TiCoOsGa in F4̄3m, no. 216 by DFT (r2SCAN) → V/N 13 Å³/atom
Mn₂FeCl₆ in P4₂/mnm, no. 136 by r2SCAN+U → V/N 22 Å³/atom
V4Co2Ni3Si3 in Amm2 by DFT (r2SCAN) → V/N 12 Å³/atom
Ce₂Pd₆Cu₁₁ in R3̄m, no. 166 by DFT-PBE → V/N 15 Å³/atom